DFT results

Crystal  Theory  Remark  Valence offset (film less substrate) [eV]  Conduction offset (film less substrate) [eV]
P42/mnm MgF2(110)/P-3m1 AgScSe2(10-10) junction  r2SCAN+rVV10 with HSE06 band edges  -  -5.99  2.29
R-3c Ga2O3(0001)/P-3c1 Mg4Ta2O9(0001) junction  r2SCAN+rVV10 with HSE06 band edges  -  0.53  -0.73
F-43m BeTe(110)/Fd-3m Si(110) junction, lattice match 3  r2SCAN+rVV10 with HSE06 band edges  this method missed its lab check  -0.31  0.95
I-42d MgSiAs2(101)/I-42d AgGaSe2(101) junction, lattice match 3  r2SCAN+rVV10 with HSE06 band edges  this method missed its lab check  -0.09  0.28
Pmn21 Cu2MgSiS4(010)/Pmn21 Cu3PSe4(010) junction  r2SCAN+rVV10 with HSE06 band edges  -  -0.87  1.16
Cmcm Sr3Sn2O7(100) on I4mm BaSrTi2O6(110) [perovskite (100)]  r2SCAN+rVV10 with HSE06 band edges  -  -0.47  0.35
F-43m InP(110)/F-43m CuI(110) junction  r2SCAN+rVV10 with dielectric-dependent hybrid r2SCAN band edges  not checked against measurements  -0.09  -1.49
P21/m TiS3(001)/Fm-3m SrF2(111) junction  r2SCAN+rVV10 with HSE06 band edges  -  3.42  -4.56